r2SCAN run on TiNbMo2 (space group Imm2), -0.8% uniaxial deformation along [100] finished: N(E) within ~0.2 eV of EF = 0.814 states/eV per atom, Fermi-surface average of vF = 4.367 10⁵ m/s, energy relative to the unstrained structure = 0.823 meV/atom, σ (uniaxial, tension positive) = -1.888 GPa
PBE run on WMoN2 (space group Imm2), +1.2% biaxial strain in the (001) plane finished: N(E) within ~0.2 eV of EF = 0.548 states/eV per atom, Fermi-surface average of vF = 5.641 10⁵ m/s, energy relative to the unstrained structure = 6.467 meV/atom, avg. in-plane stress (+ = tension) = 8.848 GPa
r2SCAN run on CoNiSi2 (space group P21) finished: N(E) within ~0.2 eV of EF = 0.380 states/eV per atom
PBEsol run on TaTiRu3Co3 (space group P4mm), (001) plane strained biaxially by -2% finished: N(E) within ~0.2 eV of EF = 1.143 states/eV per atom, energy relative to the unstrained structure = 11.77 meV/atom, avg. in-plane stress (+ = tension) = -7.389 GPa
LDA run on Ni2PI (space group R-3m) finished: N(E) within ~0.2 eV of EF = 0.670 states/eV per atom, Fermi-surface average of vF = 3.875 10⁵ m/s
PBE run on KTaS3 (space group Pm-3m) finished: N(E) within ~0.2 eV of EF = 0.344 states/eV per atom
vdW-DF-cx run on NbSnS2Se2 (space group P3m1), +1.6% biaxial strain parallel to (0001), zero out-of-plane strain finished: N(E) within ~0.2 eV of EF = 0.457 states/eV per atom
PBEsol run on TaVSe5 (space group I4mm) finished: N(E) within ~0.2 eV of EF = 0.635 states/eV per atom, DOS spin polarization near EF = 19.09 %, highest spin magnetic moment among all atomic sites = 0.605 Bohr magnetons
r2SCAN run on B2 ZnAu (space group Pm-3m) finished: N(E) within ~0.2 eV of EF = 0.227 states/eV per atom, Fermi-surface average of vF = 15.24 10⁵ m/s
revTPSS run on FeCoPtNi (space group Pmmm), (010) plane strained biaxially by +0.8% finished: N(E) within ~0.2 eV of EF = 0.550 states/eV per atom, Fermi-surface average of vF = 4.369 10⁵ m/s, DOS spin polarization near EF = -34.76 %, highest spin magnetic moment among all atomic sites = 2.914 Bohr magnetons
PBEsol run on CoNiO2 (space group R-3m), +1.5% uniaxial deformation along [0001] finished: N(E) within ~0.2 eV of EF = 0.561 states/eV per atom, Fermi-surface average of vF = 1.551 10⁵ m/s, DOS spin polarization near EF = -98.60 %, highest spin magnetic moment among all atomic sites = 2.299 Bohr magnetons, energy relative to the unstrained structure = 0.804 meV/atom, σ (uniaxial, tension positive) = 2.411 GPa
PBE run on Cu6SnPb (space group Pmm2) finished: N(E) within ~0.2 eV of EF = 0.271 states/eV per atom
PBE run on Ni2InBi (space group P4mm), P = 12 GPa finished: N(E) within ~0.2 eV of EF = 0.407 states/eV per atom, Fermi-surface average of vF = 5.327 10⁵ m/s
PBE run on ZrTaC2 (space group R-3m), shear strain of +3.6% between the [0001] and [1-100] directions finished: N(E) within ~0.2 eV of EF = 0.292 states/eV per atom, Fermi-surface average of vF = 7.102 10⁵ m/s, energy relative to the unstrained structure = 11.16 meV/atom, tangential stress = 8.188 GPa
r2SCAN run on ditantalum silicide (space group I4/mcm) finished: N(E) within ~0.2 eV of EF = 0.503 states/eV per atom
LDA run on SbB3N4 (space group Pmm2) finished: N(E) within ~0.2 eV of EF = 0.206 states/eV per atom